We ran PBEsol ΔSCF on r2SCAN geometries on an O atom (bonded to 3 Al at 1.80 to 1.82 Å; 5.2 Å from the defect's centre; 3.8 Å into the amorphous Al2O3 from the electrode's outer plane) at an O vacancy (2.0 Å into the amorphous Al2O3 from the electrode's outer plane) in a stack of sandwich of non-crystalline Al2O3 between TaN(001) slabs (oxygen content raised by 4.8 atoms per nm²) (remark: atoms' shifts narrowly missed their lab check; one small model of the interface; the stack has a lower, rebuilt form; includes a wider rearrangement of the stack; the shift's zero is unsure by a few tenths of an eV) and found that its core-level O 1s binding-energy shift (relative to the mean line 3 to 5.5 Å from the metal in the amorphous Al2O3 without the defect) is 0.34 eV, its initial-state part of the O 1s shift (relative to the mean line 3 to 5.5 Å from the metal in the amorphous Al2O3 without the defect) is 0.36 eV and its final-state (screening) part of the O 1s shift (relative to the mean line 3 to 5.5 Å from the metal in the amorphous Al2O3 without the defect) is -0.02 eV.

We ran PBEsol ΔSCF on HSE06 geometries on an O atom (bonded to 3 Zr at 2.00 to 2.10 Å; 2.5 Å from the defect's centre; 1.5 Å into the amorphous ZrO2 from the interface) at an O vacancy (charge 0; 1.9 Å into the amorphous ZrO2 from the interface) in a stack of amorphous ZrO2 on an amorphous Al2O3 substrate (remark: atoms' shifts narrowly missed their lab check; one small model of the interface) and found that its core-level O 1s binding-energy shift (relative to the same atom without the defect) is -0.05 eV, its initial-state part of the O 1s shift (relative to the same atom without the defect) is 0.06 eV and its final-state (screening) part of the O 1s shift (relative to the same atom without the defect) is -0.11 eV.

We ran HSE06 ΔSCF on an O atom (bonded to 2 Si at 1.61 to 1.65 Å with an angle of 142°; 2.7 Å from the defect's centre; 1.0 Å into the amorphous SiO2 from the interface) at an O vacancy with added N (charge 0; spin moment 1 μB; 1.8 Å into the amorphous SiO2 from the interface) in a stack of model 2 of an amorphous SiO2 film on amorphous InGaZnO4 (remark: atoms' shifts narrowly missed their lab check; one small model of the interface; the mean of any spin-split line; includes this model's interface dipole) and found that its core-level O 1s binding-energy shift (relative to the mean line inside the amorphous InGaZnO4 without the defect) is 1.34 eV.

We ran LAK ΔSCF on r2SCAN geometries on an O atom (of a hydroxyl; neighbours Ga at 1.82 Å (which has 4 O), Zn at 1.99 Å (4 O); H at 1.000 Å; 1.0 Å from the defect) at interstitial H (charge -1; as a hydroxyl; nearest metals Ga at 2.3 Å, Zn at 2.4 Å, In at 2.9 Å, Zn at 3.1 Å and In at 3.3 Å) in amorphous indium gallium zinc oxide with an atomic ratio of In:Ga:Zn = 2:1:2 (remark: a learned potential made the glass; the structure isn't a minimum in HSE06; metals trap two of the electrons, and in HSE06 such forms are almost never as stable as charge +1; includes a lasting rearrangement of the glass; without the cell's charged background, about 0.2 eV higher per unit of positive charge) and found that its core-level O 1s binding-energy shift (relative to its element's mean in the defect-free film) is 1.31 eV.

We ran LAK ΔSCF on r2SCAN geometries on the O atom (of those within 4 Å) whose 1s level changes most at an O vacancy holding one H (charge +1) in a-InGaZnO4 (cooling rate 3 K/ps) (remark: not checked against measurements; a learned potential made the glass; without the cell's charged background, about 0.2 eV higher per unit of positive charge; some sites include a lasting rearrangement of the glass) and found that its core-level O 1s binding-energy shift (relative to its element's mean in the defect-free film, mean over 24 sites) is -0.04 eV, its core-level O 1s binding-energy shift (relative to its element's mean in the defect-free film, lowest of 24 sites) is -1.21 eV, its core-level O 1s binding-energy shift (relative to its element's mean in the defect-free film, highest of 24 sites) is 0.92 eV, its core-level O 1s binding-energy shift (relative to its element's mean in the defect-free film, mean over the 4 sites where it's bonded to 1 In and 2 Ga) is 0.37 eV and its core-level O 1s binding-energy shift (relative to its element's mean in the defect-free film, mean over the 3 sites where it's bonded to 1 In, 1 Ga and 1 Zn) is -0.27 eV.

We ran r2SCAN ΔSCF on HSE06 geometries on an O atom (bonded to 2 Zr at 1.90 to 2.00 Å with an angle of 120°; 2.4 Å from the defect's centre; 0.2 Å into the amorphous SiO2 from the interface) at interstitial H (charge -1; 2.5 Å into the amorphous SiO2 from the interface) in a stack of amorphous ZrO2 on an amorphous SiO2 substrate (remark: atoms' shifts narrowly missed their lab check; one small model of the interface; includes this model's interface dipole) and found that its core-level O 1s binding-energy shift (relative to the mean line inside the amorphous ZrO2 without the defect) is -1.00 eV.

We ran PBEsol ΔSCF on HSE06 geometries on an O atom (bonded to 2 Al at 1.70 to 1.72 Å with an angle of 132°; 2.9 Å from the defect's centre; 4.7 Å into the amorphous Al2O3 from the interface) at an O vacancy (charge +2; 1.9 Å into the amorphous Al2O3 from the interface) in a stack of bixbyite In2O3(001) capped with amorphous Al2O3 (remark: atoms' shifts narrowly missed their lab check; one small model of the interface; includes a wider rearrangement of the stack; includes this model's interface dipole) and found that its core-level O 1s binding-energy shift (relative to the mean line inside the bixbyite In2O3 without the defect) is -0.10 eV, its initial-state part of the O 1s shift (relative to the mean line inside the bixbyite In2O3 without the defect) is -1.50 eV and its final-state (screening) part of the O 1s shift (relative to the mean line inside the bixbyite In2O3 without the defect) is 1.40 eV.

When an O atom (bonded to 1 Si at 1.68 Å, 2 Hf at 2.18 to 2.26 Å and 1 Ti at 2.34 Å; bonded to the added Si; 2.3 Å into the monoclinic HfO2(010) from the electrode's outer plane) at Si on Hf's site (3.1 Å into the monoclinic HfO2(010) from the electrode's outer plane) in a stack of monoclinic HfO2(010) between TiN(001) electrodes is calculated with r2SCAN ΔSCF (remark: atoms' shifts narrowly missed their lab check; one small model of the interface; the stack has a lower, rebuilt form; includes a wider rearrangement of the stack; the shift's zero is unsure by a few tenths of an eV), the core-level O 1s binding-energy shift (relative to the mean line 3 to 5.5 Å from the metal in the monoclinic HfO2(010) without the defect) is 1.47 eV.

When an O atom (neighbours Ga at 1.87 Å (which has 4 O), Zn at 2.00 Å (4 O), Zn at 2.01 Å (4 O), In at 2.23 Å (3 O); 3.14 Å from the defect) at an O vacancy holding one H (charge -1; as H on metal; the missing O was bonded to 2 In and 2 Zn; nearest metals Zn at 1.8 Å, Zn at 1.9 Å, In at 2.4 Å, In at 3.1 Å and Zn at 3.5 Å) in amorphous indium gallium zinc oxide with an atomic ratio of In:Ga:Zn = 2:1:3 is calculated with HSE06 ΔSCF on r2SCAN geometries (remark: not checked against measurements; a learned potential made the glass; the structure isn't a minimum in HSE06; it may ionize in a larger cell; metals trap two of the electrons, and in HSE06 such forms are almost never as stable as charge +1; without the cell's charged background, about 0.2 eV higher per unit of positive charge), the core-level O 1s binding-energy shift (relative to its element's mean in the defect-free film) is -0.08 eV.

When an O atom (bonded to C and Ti, and to 2 Mo of the surface) of intact adsorbed Ti(OiPr)4 on bare Mo(110) (coverage 0.65 per nm²) is calculated with PBEsol ΔSCF on r2SCAN+rVV10 geometries (remark: not checked against measurements), the core-level O 1s binding-energy shift (relative to O bonded to C and Ti in gaseous Ti(OiPr)4, after adding the adsorbate-free surface's work function) is 0.48 eV.

When an O atom (bonded to 2 Si at 1.62 to 1.68 Å with an angle of 161°; 3.4 Å from the defect's centre; 1.8 Å into the amorphous SiO2 from the interface) at a Ge dangling bond (backed by two Ge and one Si) (charge -1; 0.1 Å into the Si0.25Ge0.75 from the interface) in a stack of SiO2/relaxed Si0.25Ge0.75(001) is calculated with PBEsol ΔSCF on HSE06 geometries (remark: atoms' shifts narrowly missed their lab check; one small model of the interface; the alloy is an ordered stand-in), the core-level O 1s binding-energy shift (relative to the mean line inside the amorphous SiO2 without the defect) is -1.11 eV, the initial-state part of the O 1s shift (relative to the mean line inside the amorphous SiO2 without the defect) is -0.38 eV and the final-state (screening) part of the O 1s shift (relative to the mean line inside the amorphous SiO2 without the defect) is -0.73 eV.

When an O atom (bonded to 2 Si at 1.64 to 1.66 Å with an angle of 137°; 1.7 Å from the defect's centre; 1.9 Å into the amorphous SiO2 from the interface) at a Si dangling bond (backed by two O and one Si) (charge 0; spin moment 1 μB; 1.4 Å into the amorphous SiO2 from the interface) in a stack of SiO2 layer on the (111) surface of silicon is calculated with r2SCAN ΔSCF on HSE06 geometries (remark: atoms' shifts narrowly missed their lab check; one small model of the interface; the mean of any spin-split line), the core-level O 1s binding-energy shift (relative to the mean line inside the amorphous SiO2 without the defect) is -0.82 eV.

We ran LAK ΔSCF on r2SCAN geometries on an O atom (neighbours Ga at 1.83 Å (which has 4 O), Ga at 1.87 Å (4 O), Zn at 2.04 Å (5 O); 2.43 Å from the defect) at interstitial H (charge -1; as H on metal; nearest metals Ga at 1.5 Å, Zn at 2.2 Å, Ga at 2.7 Å, Ga at 3.0 Å and Ga at 3.3 Å) in gallium zinc oxide (amorphous, 5 Ga per 1 Zn) (remark: not checked against measurements; a learned potential made the glass; usually not the lowest form at this charge; includes a lasting rearrangement of the glass; without the cell's charged background, about 0.2 eV higher per unit of positive charge) and found that its core-level O 1s binding-energy shift (relative to its element's mean in the defect-free film) is -0.23 eV.

When an O atom (bonded to 3 Al at 1.76 to 1.79 Å; 4.6 Å from the defect's centre; 3.4 Å into the amorphous Al2O3 from the interface) at an O vacancy (charge 0; 5.1 Å into the amorphous Al2O3 from the interface) in a stack of amorphous HfO2 on amorphous Al2O3 is calculated with HSE06 ΔSCF (remark: atoms' shifts narrowly missed their lab check; one small model of the interface), the core-level O 1s binding-energy shift (relative to the same atom without the defect) is -0.16 eV.

We ran r2SCAN ΔSCF on an Y atom occupying a Ge lattice site in α-quartz germanium oxide (charge -1, atom: O with 1 Ge at 1.70 Å and 1 Y at 2.11 Å, 2.1 Å from the defect) (remark: such values missed their lab check) and found that its core-level O 1s binding-energy shift (relative to the perfect crystal) is -2.21 eV, its initial-state part of the O 1s shift (relative to the perfect crystal) is -2.11 eV and its final-state (screening) part of the O 1s shift (relative to the perfect crystal) is -0.10 eV.

When a surface O atom (bonded to 3 La, and to Si of the adsorbate; 0.1 Å below the adsorbate-free surface's top heavy atom) beside reacted SiH2I2 (split into H2ISi (on O) and I (on La)) on hydroxylated hexagonal La2O3(0001) (10.0 OH/nm²) (coverage 0.83 per nm²) is calculated with PBEsol ΔSCF on r2SCAN+rVV10 geometries (remark: its lab check passed, but had no case like this; one of several forms of this termination; the surface is metastable, as it has a lower form; the substrate's O line converged slowly; other products may be lower; a little less sure, as it converged slowly), the core-level O 1s binding-energy shift (relative to the substrate's own line) is 1.67 eV.

We ran r2SCAN ΔSCF on r2SCAN+rVV10 geometries on an O atom (in C6H5CoO; bonded to C) of the adsorbed product of the step CoCp(CO)2 → Co(C5H5)(CO)* + CO* on clean Cu(111) surface (coverage 1.14 per nm²) (remark: not checked against measurements; not fully relaxed in its magnetic state; the product may have lower forms) and found that its core-level O 1s binding-energy shift (relative to O bonded to C in gaseous CoCp(CO)2, after adding the adsorbate-free surface's work function) is -2.61 eV, its initial-state part of the O 1s shift (relative to O bonded to C in gaseous CoCp(CO)2, after adding the adsorbate-free surface's work function) is 0.25 eV and its final-state (screening) part of the O 1s shift (relative to O bonded to C in gaseous CoCp(CO)2, after adding the adsorbate-free surface's work function) is -2.86 eV.

When an O atom (bonded to 1 C at 1.52 Å and 2 Si at 1.83 to 1.91 Å; 4.5 Å from the defect's centre; 1.0 Å into the amorphous SiO2 from the interface) at an O vacancy (charge +2; 0.3 Å into the amorphous SiO2 from the interface) in a stack of SiO2/4H-SiC(1-100) is calculated with HSE06 ΔSCF (remark: atoms' shifts narrowly missed their lab check; one small model of the interface), the core-level O 1s binding-energy shift (relative to the mean line inside the amorphous SiO2 without the defect) is 2.32 eV.

When an O atom (neighbours Zn at 2.07 Å (which has 4 O), In at 2.14 Å (6 O), In at 2.18 Å (5 O), In at 2.25 Å (5 O)) in indium zinc oxide (amorphous, 2 In per 1 Zn) (defect-free, quenched sample 3) is calculated with LAK ΔSCF on r2SCAN geometries (remark: not checked against measurements; a learned potential made the glass), the core-level O 1s binding-energy shift (relative to its element's mean in the defect-free film) is 0.36 eV.

We ran HSE06 ΔSCF on r2SCAN+rVV10 geometries on an O atom (in C6H13O3V; bonded to C and V) of the adsorbed product of the step O-VO(OiPr)2* + H → O-VO(OiPr)(OCMe2)* + H2 (earlier: VO(OiPr)3 binds at O-H and loses OiPr as iPrOH) on α-cristobalite SiO2(101) with 4.9 single silanols per nm² (coverage 0.61 per nm²) (remark: not checked against measurements; the product may have lower forms; less sure, as electrons probably drifted into a level that the hole pulls down) and found that its core-level O 1s binding-energy shift (relative to O bonded to C and V in gaseous VO(OiPr)3) is 1.77 eV.

When an O atom (bonded to 2 Al at 1.77 to 1.78 Å and 1 Ga at 1.83 Å; 2.4 Å from the defect's centre; 0.2 Å into the amorphous Al2O3 from the interface) at an O vacancy (charge 0; 1.9 Å into the amorphous Al2O3 from the interface) in a stack of amorphous Al2O3 on an amorphous InGa3Zn2O8 substrate is calculated with PBEsol ΔSCF on HSE06 geometries (remark: atoms' shifts narrowly missed their lab check; one small model of the interface), the core-level O 1s binding-energy shift (relative to the mean line inside the amorphous Al2O3 without the defect) is -0.04 eV, the initial-state part of the O 1s shift (relative to the mean line inside the amorphous Al2O3 without the defect) is 0.32 eV and the final-state (screening) part of the O 1s shift (relative to the mean line inside the amorphous Al2O3 without the defect) is -0.36 eV.

We ran HSE06 ΔSCF on an O atom (bonded to 4 Al at 1.85 to 1.98 Å; 4.0 Å from the defect's centre; 1.1 Å into the amorphous Al2O3 from the interface) at an O vacancy (charge +2; 5.1 Å into the amorphous Al2O3 from the interface) in a stack of amorphous Al2O3 on an amorphous InGaZnO4 substrate (remark: atoms' shifts narrowly missed their lab check; one small model of the interface; includes a wider rearrangement of the stack; not converged with the cell's size) and found that its core-level O 1s binding-energy shift (relative to the mean line inside the amorphous Al2O3 without the defect) is 1.84 eV.

When an O atom (of a hydroxyl; neighbours Ga at 1.90 Å (which has 4 O), Ga at 2.24 Å (5 O), Zn at 2.28 Å (4 O); H at 0.979 Å; 0.98 Å from the defect) at interstitial H (charge +1; as a hydroxyl; nearest metals Ga at 2.4 Å, Zn at 2.5 Å, Zn at 2.5 Å, Zn at 2.7 Å and Zn at 2.7 Å) in gallium zinc oxide (amorphous, 1 Ga per 2 Zn) is calculated with r2SCAN ΔSCF (remark: a learned potential made the glass; includes a lasting rearrangement of the glass; without the cell's charged background, about 0.2 eV higher per unit of positive charge), the core-level O 1s binding-energy shift (relative to its element's mean in the defect-free film) is 1.36 eV.

When an O atom (in C2H4O2; bonded to H and C) of reacted acetic acid (inserted into a surface Si-Si bond) on clean Si(111) 2×2, adatom/rest-atom reconstructed (coverage 0.65 per nm²) is calculated with PBEsol ΔSCF on r2SCAN+rVV10 geometries (remark: not checked against measurements; the real surface's full reconstruction is left out; other products may be lower), the core-level O 1s binding-energy shift (relative to O bonded to H and C in gaseous AcOH) is -3.43 eV.